Relaxed structures from a DFT study of these cases:
- interstitial B in Mo3Si (Pm-3n)
- B on Si's site in Mo3Si (Pm-3n)
- off-center B on Mo's site in Mo3Si (Pm-3n)

They can include metastable forms and reference structures, such as a clean host or a free molecule. Learned potentials proposed many of the starting structures, and made any amorphous part.

A periodic cell (BMo161Si54), relaxed in r2SCAN:
216
Lattice="14.6531 0 0 0 14.6531 0 0 0 14.6531" pbc="T T T"
Si 0.04 0 0.034
Si 4.861 0 0.014
Mo 1.219 2.433 0.028
Mo 3.67 2.435 0.015
Mo 8.549 2.442 -0.001
Mo 10.991 2.443 -0.001
Mo 13.43 2.442 0.002
Si 0.003 4.881 0.003
Si 4.885 4.881 0.001
Si 9.77 4.884 -0.001
Mo 1.223 7.327 0.001
Mo 3.663 7.327 -0.001
Mo 6.105 7.327 0.001
Mo 10.991 7.327 0
Mo 13.434 7.327 0
Si 0.003 9.772 0.003
Si 4.885 9.772 0.001
Si 9.77 9.769 -0.001
Mo 1.219 12.22 0.028
Mo 3.67 12.218 0.015
Mo 8.549 12.211 -0.001
Mo 10.991 12.21 -0.001
Mo 13.43 12.211 0.002
Mo 7.339 0 1.216
Mo 12.206 0 1.219
Mo 2.444 4.877 1.224
Mo 7.329 4.887 1.22
Mo 12.212 4.886 1.222
Mo 2.444 9.776 1.224
Mo 7.329 9.766 1.22
Mo 12.212 9.767 1.222
Mo 2.442 0 1.51
Mo 4.913 1.221 2.433
Mo 9.772 1.222 2.44
Si 7.333 2.444 2.441
Si 12.206 2.447 2.445
Mo 4.894 3.67 2.445
Mo 9.769 3.665 2.441
Mo 0.002 6.109 2.442
Mo 4.887 6.106 2.441
Mo 9.769 6.107 2.442
Si 2.445 7.327 2.44
Si 7.327 7.327 2.442
Si 12.213 7.327 2.442
Mo 0.002 8.544 2.442
Mo 4.887 8.547 2.441
Mo 9.769 8.546 2.442
Mo 4.894 10.983 2.445
Mo 9.769 10.988 2.441
Si 7.333 12.209 2.441
Si 12.206 12.206 2.445
Mo 4.913 13.432 2.433
Mo 9.772 13.431 2.44
Mo 14.629 1.233 2.465
Si 2.473 2.423 2.462
Mo 14.65 3.672 2.452
Mo 14.65 10.981 2.452
Si 2.473 12.23 2.462
Mo 14.629 13.42 2.465
B 1.584 0 3.681
Mo 7.333 0 3.656
Mo 12.191 0 3.663
Mo 2.444 4.882 3.668
Mo 7.33 4.888 3.663
Mo 12.21 4.888 3.664
Mo 2.444 9.771 3.668
Mo 7.33 9.765 3.663
Mo 12.21 9.765 3.664
Si 4.865 0 4.84
Si 9.754 0 4.886
Si 14.566 0 4.93
Mo 1.228 2.397 4.851
Mo 6.117 2.446 4.88
Mo 8.551 2.445 4.884
Mo 10.988 2.442 4.889
Mo 3.679 2.451 4.884
Mo 13.423 2.455 4.888
Si 0.004 4.88 4.883
Si 4.886 4.885 4.882
Si 9.77 4.885 4.885
Mo 1.222 7.327 4.884
Mo 3.662 7.327 4.883
Mo 6.106 7.327 4.884
Mo 8.549 7.327 4.886
Mo 10.99 7.327 4.885
Mo 13.433 7.327 4.887
Si 0.004 9.773 4.883
Si 4.886 9.768 4.882
Si 9.77 9.768 4.885
Mo 3.679 12.202 4.884
Mo 6.117 12.207 4.88
Mo 8.551 12.208 4.884
Mo 10.988 12.211 4.889
Mo 13.423 12.198 4.888
Mo 1.228 12.256 4.851
Mo 2.454 0 5.852
Mo 7.317 0 6.102
Mo 12.18 0 6.116
Mo 2.44 4.881 6.106
Mo 7.327 4.885 6.105
Mo 12.21 4.887 6.107
Mo 2.44 9.772 6.106
Mo 7.327 9.769 6.105
Mo 12.21 9.766 6.107
Mo 4.878 1.222 7.305
Mo 9.763 1.221 7.33
Mo 14.651 1.222 7.32
Si 2.44 2.41 7.305
Si 7.321 2.442 7.326
Si 12.211 2.443 7.33
Mo 0.007 3.662 7.315
Mo 4.88 3.662 7.323
Mo 9.768 3.663 7.327
Mo 0.003 6.105 7.326
Mo 4.882 6.104 7.325
Mo 9.768 6.105 7.328
Si 2.442 7.327 7.327
Si 7.324 7.327 7.326
Si 12.212 7.327 7.328
Mo 0.003 8.549 7.326
Mo 4.882 8.549 7.325
Mo 9.768 8.548 7.328
Mo 0.007 10.991 7.315
Mo 4.88 10.991 7.323
Mo 9.768 10.99 7.327
Si 2.44 12.243 7.305
Si 7.321 12.211 7.326
Si 12.211 12.21 7.33
Mo 4.878 13.431 7.305
Mo 9.763 13.432 7.33
Mo 14.651 13.431 7.32
Mo 2.437 0 8.452
Mo 7.319 0 8.545
Mo 2.441 4.877 8.548
Mo 7.324 4.884 8.547
Mo 12.212 4.883 8.548
Mo 2.441 9.776 8.548
Mo 7.324 9.769 8.547
Mo 12.212 9.77 8.548
Mo 12.212 0 8.553
Si 0.025 0 9.772
Si 4.857 0 9.756
Si 9.766 0 9.77
Mo 1.222 2.439 9.766
Mo 3.66 2.438 9.763
Mo 6.101 2.436 9.767
Mo 8.545 2.442 9.768
Mo 10.991 2.442 9.769
Mo 13.435 2.439 9.769
Si 0.001 4.881 9.767
Si 4.884 4.882 9.768
Si 9.768 4.884 9.769
Mo 1.221 7.327 9.768
Mo 3.662 7.327 9.77
Mo 6.104 7.327 9.768
Mo 8.546 7.327 9.769
Mo 10.99 7.327 9.769
Mo 13.433 7.327 9.769
Si 0.001 9.772 9.767
Si 4.884 9.771 9.768
Si 9.768 9.77 9.769
Mo 1.222 12.214 9.766
Mo 3.66 12.216 9.763
Mo 6.101 12.217 9.767
Mo 8.545 12.211 9.768
Mo 10.991 12.211 9.769
Mo 13.435 12.214 9.769
Mo 2.442 0 10.996
Mo 7.319 0 10.988
Mo 12.217 0 10.995
Mo 2.442 4.877 10.99
Mo 7.325 4.884 10.989
Mo 12.212 4.884 10.99
Mo 2.442 9.776 10.99
Mo 7.325 9.769 10.989
Mo 12.212 9.769 10.99
Mo 0 1.22 12.223
Mo 4.883 1.219 12.216
Mo 9.769 1.221 12.209
Si 2.441 2.417 12.225
Si 7.325 2.443 12.209
Si 12.212 2.443 12.211
Mo 0.006 3.66 12.215
Mo 4.88 3.66 12.211
Mo 9.769 3.663 12.211
Mo 0.002 6.103 12.212
Mo 4.883 6.104 12.212
Mo 9.769 6.105 12.21
Si 2.442 7.327 12.212
Si 7.325 7.327 12.21
Si 12.213 7.327 12.211
Mo 0.002 8.55 12.212
Mo 4.883 8.549 12.212
Mo 9.769 8.548 12.21
Mo 0.006 10.993 12.215
Mo 4.88 10.993 12.211
Mo 9.769 10.99 12.211
Si 2.441 12.236 12.225
Si 7.325 12.211 12.209
Si 12.212 12.21 12.211
Mo 0 13.433 12.223
Mo 4.883 13.434 12.216
Mo 9.769 13.433 12.209
Mo 7.324 0 13.429
Mo 12.219 0 13.436
Mo 2.443 4.877 13.436
Mo 7.326 4.884 13.431
Mo 12.213 4.886 13.432
Mo 2.443 9.776 13.436
Mo 7.326 9.769 13.431
Mo 12.213 9.768 13.432
Mo 2.445 0 13.528
Si 9.771 0 14.649
Mo 6.109 2.439 14.651
Mo 8.548 7.327 14.651
Mo 6.109 12.214 14.651
